Within RPBE//rev-vdW-DF2, the dissociation of adsorbed HCOOH to adsorbed HCO and OH on the Mo(110) surface with N(CH3)2 preadsorbed at a coverage of 4.5 nm⁻² (1.12 nm² surface supercell) (remark: the layer rearranges into a higher form than its reference, and a lower one may exist) is found to have a reverse activation barrier from the separately adsorbed products of 1.79 eV and an energy of the transition state less that on the clean surface, both relative to the gas of 1.49 eV.